First-principles data

1. half-Heusler ScPdSb in F-43m: the RPA on a second structure type (on r2SCAN's orbitals) relative energy of the PbFCl-type phase in the random-phase approximation 123 meV per atom, magnitude of the RPA energy difference from the PbFCl-type phase 123 meV per atom